First-principles data

According to r2SCAN meta-GGA, CuMg8Zn6AlSe16 (space group I-42m) has a net magnetic moment of 0.00 μB per atom.

According to r2SCAN+rVV10, tetragonal Ba<sub>4</sub>SiTe<sub>2</sub> (space group I-42d) has a net magnetic moment of 0.00 μB per atom.